{"compound": "TiN(111) capped with a complete NH layer in place of the next N layer", "system": "reaction MoF6 → MoF5* + F*, surface cell area 0.93 nm²", "method": "optB88-vdW//r²SCAN+rVV10", "remark": "r2SCAN+rVV10 missed its lab check on barriers; a structure isn't fully relaxed; crowded by its periodic images; the adsorbed molecule is an ion", "Ea from the adsorbed state [eV]": 1.17}
{"compound": "methylated amorphous SiO2 with 2.8 × 10¹⁴ Si-CH3/cm² and 1.4 × 10¹⁴ OH/cm² (SiOCH model)", "system": "reaction Si(NCO)4 → SiC4N4O4(CH3)* (in which the surface's Si-C bond parts, with what it took from the surface in brackets), surface cell area 1.45 nm²", "method": "ωB97M-V//r²SCAN+rVV10", "remark": "r2SCAN+rVV10 missed its lab check on barriers; one patch of a glass that a learned potential made; the slab may have a lower form", "Ea from the adsorbed state [eV]": 2.97, "ΔE‡ relative to the separated reactants [eV]": 1.99}
{"compound": "a-HfO2 (6.7 OH/nm²)", "system": "reaction SiH3Cl → SiH3* + Cl*, surface cell area 1.19 nm²", "method": "ωB97M-V//r²SCAN+rVV10", "remark": "r2SCAN+rVV10 missed its lab check on barriers; a lower path may exist; an adduct forms first, over the path's highest saddle; one patch of a glass that a learned potential made", "Ea from the adsorbed state [eV]": 0.11, "transition-state energy (relative to the separated reactants, after an earlier step) [eV]": -0.51, "transition-state energy of an earlier step on adsorption (relative to the separated reactants) [eV]": -0.37}